Simulation summary

We ran GGA-PBEsol on neutral antisite strontium on the palladium sublattice (7-fold site) in monoclinic Sr3Pd8Au (space group C2/m, monoclinic) (36-atom host supercell, chemical potentials taken from the elemental phases) and found that its energy of formation is 0.69 eV.

When a neutral yttrium vacancy in tetragonal YRuIn5 (space group P4/mmm, tetragonal) (28-atom host supercell, chemical potentials taken from the elemental phases) is calculated with r²SCAN, the energy of formation is 2.80 eV.

When a neutral rhodium vacancy in tetragonal CrIr2Rh (space group I-4m2, tetragonal) (32-atom host supercell, chemical potentials taken from the elemental phases) is calculated with GGA-PBEsol, the energy of formation is 2.91 eV.

We ran r²SCAN+D3(BJ) on a neutral Se-on-Pt antisite (site 1 of 5) in Pt5S4Se3Te3 (space group P3m1) (45-atom cell, from the pure elements) and found that its energy of formation is 1.98 eV.

We ran r²SCAN on a neutral gallium vacancy (site 1 of 6) in trigonal Ga6P3AsSb2 (space group P3m1, trigonal) (36-atom host supercell, chemical potentials taken from the elemental phases) (remark: doubtful) and found that its energy of formation is 2.48 eV.

When a neutral fluorine vacancy in a sheet of CuF3 (32-atom supercell, F-rich conditions) is calculated with r²SCAN (remark: doubtful: two programs disagree under PBEsol), the energy of formation is 2.00 eV.

When neutral antisite platinum on the vanadium sublattice in tetragonal V2Pt3 (space group I4/mmm, tetragonal) (25-atom supercell, Pt-rich conditions) is calculated with r²SCAN+SOC (remark: doubtful: it includes the strain energy of another functional's geometry), the energy of formation is -0.37 eV.

We ran r²SCAN on neutral antisite cadmium on the tin sublattice in orthorhombic PbCdSn2Se4 (space group Pmmm, orthorhombic) (32-atom host supercell, chemical potentials taken from the elemental phases) and found that its energy of formation is -0.46 eV.

We ran GGA-PBEsol on a neutral tellurium vacancy (next to 3 Cd and 1 Mg) in monoclinic Mg3Cd3S4Te2 (space group Cm, monoclinic) (36-atom host supercell, chemical potentials taken from the elemental phases) and found that its energy of formation is 1.63 eV.

We ran SevenNet-l3i5 (machine-learned potential) on neutral antisite titanium on the platinum sublattice in tetragonal TiIrPt2 (space group P4/mmm, tetragonal) (32-atom host supercell, chemical potentials taken from the elemental phases) and found that its energy of formation is -0.43 eV.

When neutral antisite cobalt on the magnesium sublattice in cubic MgRhCoSi (space group F-43m, cubic) (32-atom host supercell, chemical potentials taken from the elemental phases) is calculated with MS-B86bl (remark: doubtful: it includes the strain energy of another functional's geometry), the energy of formation is 0.46 eV.

We ran GGA-PBEsol on a neutral Rh vacancy (site 2 of 3) in La2Rh4GaSn3 (space group P-4m2) (30-atom cell, from the pure elements) and found that its energy of formation is 0.91 eV.

We ran r²SCAN+SOC on a neutral scandium vacancy (13-fold site) in tetragonal Sc3Ru2Au (space group P4/mmm, tetragonal) (24-atom host supercell, chemical potentials taken from the elemental phases) (remark: doubtful) and found that its energy of formation is 3.85 eV.

We ran GGA-PBEsol on a neutral tellurium vacancy (site 2 of 2) in rhombohedral ordered LaTe0.75S0.25 (space group R-3m, rhombohedral) (32-atom host supercell, chemical potentials taken from the elemental phases) and found that its energy of formation is 3.89 eV.

When neutral antisite indium on the palladium sublattice (next to 3 Hf, 3 In, 4 Pd and 1 Zr) in hexagonal HfZrPd4In2 (space group P-6m2, hexagonal) (32-atom host supercell, chemical potentials taken from the elemental phases) is calculated with GGA-PBEsol, the energy of formation is 0.96 eV.

We ran r²SCAN+D3(BJ)-ATM on a neutral zinc interstitial in rhombohedral ZnSnO3 (space group R32, rhombohedral) (40-atom host supercell, chemical potentials taken from the elemental phases) (remark: doubtful) and found that its energy of formation is 3.48 eV.

When a neutral copper vacancy (site 1 of 3) in tetragonal CoNiCu3Al5 (space group P4mm, tetragonal) (40-atom host supercell, chemical potentials taken from the elemental phases) is calculated with r²SCAN, the energy of formation is 0.41 eV.

When a neutral rhodium vacancy (5-fold site) in hexagonal BaRh6Ge4 (space group P-6m2, hexagonal) (33-atom host supercell, chemical potentials taken from the elemental phases) is calculated with GGA-PBEsol, the energy of formation is 1.94 eV.

When a neutral Mg vacancy (11-fold site) in Mg8Au3Bi2 (space group Cmmm) (26-atom cell, from the pure elements) is calculated with GGA-PBEsol, the energy of formation is 1.36 eV.

When a neutral lithium vacancy in trigonal Li2BaMnV2O8 (space group P-3, trigonal) (42-atom host supercell, chemical potentials taken from the elemental phases) is calculated with r²SCAN+rVV10 (remark: doubtful: it includes the strain energy of another functional's geometry), the energy of formation is 3.42 eV.

When a neutral tellurium vacancy (site 2 of 4) in a sheet of Sb6SeTe8 (30-atom host supercell, chemical potentials taken from the elemental phases) is calculated with r²SCAN, the energy of formation is 1.22 eV.

When neutral antisite nitrogen on the chlorine sublattice in orthorhombic H6CoN2Cl2 (space group Imma, orthorhombic) (44-atom host supercell, chemical potentials taken from the elemental phases) is calculated with r²SCAN (remark: doubtful: it includes the strain energy of another functional's geometry), the energy of formation is 3.61 eV.

When neutral antisite zirconium on the gallium sublattice in orthorhombic Zr4GaC2 (space group Cmcm, orthorhombic) (42-atom host supercell, chemical potentials taken from the elemental phases) is calculated with GGA-PBEsol, the energy of formation is 3.15 eV.

We ran optB88-vdW on neutral antisite zinc on the tellurium sublattice in hexagonal Y6ZnTe2 (space group P-62m, hexagonal) (27-atom host supercell, chemical potentials taken from the elemental phases) (remark: doubtful: it includes the strain energy of another functional's geometry) and found that its energy of formation is 2.39 eV.